DFT results

Calculations on Ir1 K2 La2 O7 (R-3c) with r²SCAN yield an electrons per atom (filled shells, K 3p) of 5.9, a band centre from the valence band top (filled shells, K 3p) of -12.30 eV, an electrons per atom (filled shells, La 5d) of 1.2, a band centre from the valence band top (filled shells, La 5d) of -2.33 eV, an electrons per atom (filled shells, La 4f) of 0.2 and a band centre from the valence band top (filled shells, La 4f) of -1.51 eV. With r2SCAN+rVV10, we obtain for C26H14Cl2N2O4 (P-1) an electrons per atom (filled shells, C 2p) of 2.5, a band centre from the valence band top (filled shells, C 2p) of -5.78 eV, an electrons per atom (filled shells, H 1s) of 0.6, a band centre from the valence band top (filled shells, H 1s) of -7.22 eV, an electrons per atom (filled shells, O 2p) of 4.6 and a band centre from the valence band top (filled shells, O 2p) of -3.83 eV. With r2SCAN+U, we obtain for InCrTeO6 (P-31c) an electrons per atom (filled shells, In 5s) of 0.5, a band centre from the valence band top (filled shells, In 5s) of -6.18 eV, an electrons per atom (filled shells, In 5p) of 0.7, a band centre from the valence band top (filled shells, In 5p) of -4.69 eV, an electrons per atom (filled shells, Cr 3d) of 4.1 and a band centre from the valence band top (filled shells, Cr 3d) of -2.08 eV. Calculations on Ag5Se2F2 (C2/m) with r²SCAN yield an electrons per atom (filled shells, Ag 4d) of 9.8, a band centre from the Fermi level (filled shells, Ag 4d) of -3.30 eV, an electrons per atom (filled shells, Se 4p) of 4.7, a band centre from the Fermi level (filled shells, Se 4p) of -3.03 eV, an electrons per atom (filled shells, F 2p) of 5.7 and a band centre from the Fermi level (filled shells, F 2p) of -3.97 eV. Calculations on As7 Ca2 Mn12 (P-6) with r²SCAN yield an electrons per atom (filled shells, Mn 3d) of 5.7, a band centre from the Fermi level (filled shells, Mn 3d) of -3.07 eV, an electrons per atom (filled shells, As 4s) of 1.7, a band centre from the Fermi level (filled shells, As 4s) of -12.23 eV, an electrons per atom (filled shells, As 4p) of 4.4 and a band centre from the Fermi level (filled shells, As 4p) of -4.27 eV. Calculations on AgGaCr2O8·2H2O (P-1) with r²SCAN yield an electrons per atom (filled shells, Ag 4d) of 9.8, a band centre from the valence band top (filled shells, Ag 4d) of -1.36 eV, an electrons per atom (filled shells, Ga 4s) of 0.5, a band centre from the valence band top (filled shells, Ga 4s) of -7.88 eV, an electrons per atom (filled shells, Ga 4p) of 0.7 and a band centre from the valence band top (filled shells, Ga 4p) of -5.70 eV. With r2SCAN+rVV10, we obtain for Pd4 Sb4 Sr3 (Immm) an electrons per atom (filled shells, Pd 4d) of 9.5, a band centre from the Fermi level (filled shells, Pd 4d) of -3.12 eV, an electrons per atom (filled shells, Sb 5s) of 1.7, a band centre from the Fermi level (filled shells, Sb 5s) of -9.76 eV, an electrons per atom (filled shells, Sb 5p) of 3.9 and a band centre from the Fermi level (filled shells, Sb 5p) of -2.98 eV. Calculations on Ba2 Cr1 Hf1 O6 (I4/mmm) with r2SCAN+U yield an electrons per atom (filled shells, O 2p) of 5.1 and a band centre from the valence band top (filled shells, O 2p) of -2.29 eV. With r²SCAN, we obtain for In1 Pd15 Sn4 (P4/mmm) an electrons per atom (filled shells, Sn 5s) of 1.4, a band centre from the Fermi level (filled shells, Sn 5s) of -7.46 eV, an electrons per atom (filled shells, Sn 5p) of 2.4 and a band centre from the Fermi level (filled shells, Sn 5p) of -4.16 eV. Calculations on Ge2 Si8 Ta1 W4 (I4/mmm) with r²SCAN yield an electrons per atom (filled shells, Ta 5d) of 4.4, a band centre from the Fermi level (filled shells, Ta 5d) of -2.80 eV, an electrons per atom (filled shells, W 5d) of 5.4, a band centre from the Fermi level (filled shells, W 5d) of -3.26 eV, an electrons per atom (filled shells, Ge 4s) of 1.3 and a band centre from the Fermi level (filled shells, Ge 4s) of -9.10 eV. With r2SCAN+rVV10, we obtain for Ag1 Cl12 Cs4 Sb2 (R-3m) an electrons per atom (filled shells, Sb 5p) of 2.0, an electrons per atom (filled shells, Cl 3p) of 5.5 and a band centre from the Fermi level (filled shells, Cl 3p) of -3.07 eV. With r2SCAN+rVV10, we obtain for C30H16Cl2CuN4O4 (P-1) an electrons per atom (filled shells, N 2p) of 3.2, a band centre from the valence band top (filled shells, N 2p) of -5.93 eV, an electrons per atom (filled shells, H 1s) of 0.7, a band centre from the valence band top (filled shells, H 1s) of -5.83 eV, an electrons per atom (filled shells, Cu 3d) of 9.3 and a band centre from the valence band top (filled shells, Cu 3d) of -2.08 eV. With r²SCAN, we obtain for Y11Rh4Ga9 (Cmmm) an electrons per atom (filled shells, Y 4d) of 2.0, a band centre from the Fermi level (filled shells, Y 4d) of -2.19 eV, an electrons per atom (filled shells, Rh 4d) of 8.4, a band centre from the Fermi level (filled shells, Rh 4d) of -2.57 eV, an electrons per atom (filled shells, Ga 4s) of 1.2 and a band centre from the Fermi level (filled shells, Ga 4s) of -6.36 eV. With r2SCAN+U, we obtain for Cr1 Fe2 O12 P3 (R-3c) an electrons per atom (filled shells, Fe 3d) of 5.6, a band centre from the valence band top (filled shells, Fe 3d) of -5.49 eV, an electrons per atom (filled shells, Cr 3d) of 4.0, a band centre from the valence band top (filled shells, Cr 3d) of -2.37 eV, an electrons per atom (filled shells, P 3p) of 1.0 and a band centre from the valence band top (filled shells, P 3p) of -5.21 eV. Calculations on Al2 O7 Si2 (C2/c) with r²SCAN yield an electrons per atom (filled shells, Al 3p) of 0.7, a band centre from the valence band top (filled shells, Al 3p) of -4.04 eV, an electrons per atom (filled shells, Si 3p) of 0.9, a band centre from the valence band top (filled shells, Si 3p) of -4.56 eV, an electrons per atom (filled shells, O 2p) of 5.2 and a band centre from the valence band top (filled shells, O 2p) of -2.89 eV. Calculations on Au8 Sc1 Zn4 (I4/mmm) with r²SCAN yield an electrons per atom (filled shells, Sc 3d) of 1.8, a band centre from the Fermi level (filled shells, Sc 3d) of -2.59 eV, an electrons per atom (filled shells, Au 5d) of 9.8, a band centre from the Fermi level (filled shells, Au 5d) of -4.82 eV, an electrons per atom (filled shells, Zn 3d) of 10 and a band centre from the Fermi level (filled shells, Zn 3d) of -7.84 eV. With r2SCAN+U+rVV10, we obtain for C2H9N2O5PTi (P21/c) an electrons per atom (filled shells, N 2p) of 4.0, a band centre from the valence band top (filled shells, N 2p) of -5.73 eV, an electrons per atom (filled shells, H 1s) of 0.6, a band centre from the valence band top (filled shells, H 1s) of -5.67 eV, an electrons per atom (filled shells, Ti 3d) of 1.9 and a band centre from the valence band top (filled shells, Ti 3d) of -2.58 eV. Calculations on Al4 Fe1 Ge2 La2 (I4/mmm) with r²SCAN yield an electrons per atom (filled shells, La 5d) of 2.3, a band centre from the Fermi level (filled shells, La 5d) of -2.38 eV, an electrons per atom (filled shells, La 4f) of 0.2, a band centre from the Fermi level (filled shells, La 4f) of -1.73 eV, an electrons per atom (filled shells, Fe 3d) of 7.1 and a band centre from the Fermi level (filled shells, Fe 3d) of -1.78 eV. Calculations on Ag2 As2 Na2 Sr1 (R-3m) with r²SCAN yield an electrons per atom (filled shells, Ag 4d) of 9.9, a band centre from the Fermi level (filled shells, Ag 4d) of -5.12 eV, an electrons per atom (filled shells, As 4s) of 1.8, a band centre from the Fermi level (filled shells, As 4s) of -10.98 eV, an electrons per atom (filled shells, As 4p) of 4.6 and a band centre from the Fermi level (filled shells, As 4p) of -2.57 eV. With r²SCAN, we obtain for Co1 Ge1 Ho1 (Pnma) an electrons per atom (filled shells, Ho 5d) of 2.3, a band centre from the Fermi level (filled shells, Ho 5d) of -2.49 eV, an electrons per atom (filled shells, Co 3d) of 7.8, a band centre from the Fermi level (filled shells, Co 3d) of -1.87 eV, an electrons per atom (filled shells, Ge 4s) of 1.3 and a band centre from the Fermi level (filled shells, Ge 4s) of -9.05 eV. With r2SCAN+rVV10, we obtain for Na2CaP2S6·8H2O (C2/c) an electrons per atom (filled shells, H 1s) of 0.4, a band centre from the valence band top (filled shells, H 1s) of -7.64 eV, an electrons per atom (filled shells, P 3p) of 2.1, a band centre from the valence band top (filled shells, P 3p) of -4.39 eV, an electrons per atom (filled shells, O 2p) of 5.0 and a band centre from the valence band top (filled shells, O 2p) of -4.95 eV. Calculations on Ca1 O8 Tc2 (P-3m1) with r2SCAN+rVV10 yield an electrons per atom (filled shells, Tc 4d) of 4.2, a band centre from the valence band top (filled shells, Tc 4d) of -4.09 eV, an electrons per atom (filled shells, O 2p) of 4.7 and a band centre from the valence band top (filled shells, O 2p) of -1.68 eV. Calculations on Bi1 Ce1 N2 Np1 (I4mm) with r²SCAN yield an electrons per atom (filled shells, N 2p) of 3.6 and a band centre from the Fermi level (filled shells, N 2p) of -3.31 eV. With r²SCAN, we obtain for As3 Ca4 La2 O2 (I4/mmm) an electrons per atom (filled shells, La 5d) of 1.9, a band centre from the Fermi level (filled shells, La 5d) of -3.02 eV, an electrons per atom (filled shells, La 4f) of 0.2, a band centre from the Fermi level (filled shells, La 4f) of -2.95 eV, an electrons per atom (filled shells, As 4s) of 1.7 and a band centre from the Fermi level (filled shells, As 4s) of -10.90 eV.